DFT results

Formula & Space group & Method & Remark & Pugh ratio (K/G) & Longitudinal elastic wave velocity (vl) [km s⁻¹] & Transverse wave speed cT [km s⁻¹] & Average sound velocity [km s⁻¹] & T_Debye [K] & Minimum lattice thermal conductivity [W/mK] \\
\hline
Co3LaSi7 & R-3c, rhombohedral & r²SCAN & metallic, and in good metals electrons carry most of the heat & 1.32 & 7.40 & 4.54 & 5.02 & 621 & 1.6 \\
NiOF3 & P-1 & r²SCAN+U+rVV10 & - & 2.00 & 3.60 & 1.97 & 2.20 & 288 & 0.81 \\
ZnRhZr4 & P4/mmm, tetragonal & r²SCAN & metallic, and in good metals electrons carry most of the heat & 2.43 & 5.02 & 2.59 & 2.90 & 319 & 0.78 \\
ScCu6Al6 & Immm & r²SCAN & metallic, and in good metals electrons carry most of the heat & 1.53 & 6.67 & 3.94 & 4.37 & 542 & 1.4 \\
Au2Ag3Pd2 & C2/m, monoclinic & r²SCAN & metallic, and in good metals electrons carry most of the heat & 3.66 & 3.77 & 1.69 & 1.90 & 222 & 0.61 \\
In3PtMg12 & P4/mmm, tetragonal & r²SCAN & metallic, and in good metals electrons carry most of the heat & 2.22 & 4.42 & 2.35 & 2.62 & 283 & 0.67 \\
BiMnCr2O8 & Cmmm & r²SCAN+U & metallic, and in good metals electrons carry most of the heat & 2.09 & 7.27 & 3.93 & 4.38 & 595 & 1.8 \\
Mn5As4 & I4/m, tetragonal & r²SCAN & metallic, and in good metals electrons carry most of the heat & 1.55 & 3.68 & 2.17 & 2.40 & 273 & 0.65 \\